First-principles data

Calculations on a free-standing (011) film of 8 cation layers cut from monoclinic (P21/c) HfO2 (with 3 NH3 taken up on each face per 37 Å² cell) with r2SCAN+rVV10 (remark: not checked against measurements; sensitive to the arrangement of H) yield a mean bond length in cation layer 7 (counted from the face with the higher vacuum level) of 2.121 Å and a mean bond length in cation layer 8 (counted from the face with the higher vacuum level) of 2.142 Å.
Calculations on an isolated slab with 8 metal-atom layers built from bulk ferroelectric Pca21 Hf0.5Zr0.5O2 in the (011) orientation (polar axis c, Hf and Zr in alternate planes, with 1 × (OH⁻ added on the positive face and H⁺ added on the negative face) per 37 Å² cell) with r2SCAN+rVV10 (remark: not checked against measurements) yield a mean bond length in cation layer 7 (counted from the polarization's positive face) of 2.146 Å and a mean bond length in cation layer 8 (counted from the polarization's positive face) of 2.087 Å.
Calculations on a free-standing (011) film of 8 cation layers cut from polar orthorhombic (Pca21) ZrO2 (polar axis c, with 3 × (O replaced by NH) on each face per 38 Å² cell) with r2SCAN+rVV10 (remark: not checked against measurements; it may have no barrier to the lower form; only metastable) yield a mean bond length in cation layer 7 (counted from the polarization's positive face) of 2.173 Å and a mean bond length in cation layer 8 (counted from the polarization's positive face) of 2.152 Å.